First-principles data

| Compound | Space group | System | Method | Remark | Result |
|---|---|---|---|---|---|
| carbon tetrabromide | I-42m | at p = 1 GPa | rVV10 | - | directional harmonic mean hole mass ⟨1/m_h*⟩⁻¹ 1.138 m_e |
| Ba2LaSbO6 | Fm-3m | - | DFT (r2SCAN) | doubtful | directional harmonic mean hole mass ⟨1/m_h*⟩⁻¹ 1.714 m_e |
| CuH | P63mc | +2.4% biaxial strain in the (0001) plane, other dimensions held | PBEsol+D3 | - | directional harmonic mean hole mass ⟨1/m_h*⟩⁻¹ 0.453 m_e |
| gold cyanide | R3m | - | TASK | - | directional harmonic mean hole mass ⟨1/m_h*⟩⁻¹ 1.634 m_e |
| AgScSe2 | P3m1 | - | PBEsol+U | - | directional harmonic mean hole mass ⟨1/m_h*⟩⁻¹ 0.305 m_e |
| C5H13Cl3N2Cd | P21 | - | DFT (LDA) | - | directional harmonic mean hole mass ⟨1/m_h*⟩⁻¹ 3.150 m_e |
| Rb2KCu3As2 | R-3m | - | DFT (PBEsol) | - | directional harmonic mean hole mass ⟨1/m_h*⟩⁻¹ 1.010 m_e; Voigt–Reuss–Hill shear modulus 8.88 GPa; VRH-averaged elastic modulus E 23.86 GPa; elastic stiffness c11 40.96 GPa; elastic stiffness c12 13.07 GPa |
| CdZn5S4Te2 | R3 | - | DFT (PBEsol) | - | directional harmonic mean hole mass ⟨1/m_h*⟩⁻¹ 0.305 m_e; Voigt–Reuss–Hill shear modulus 26.57 GPa; VRH-averaged elastic modulus E 70.03 GPa; elastic stiffness c11 102.1 GPa; elastic stiffness c12 48.51 GPa |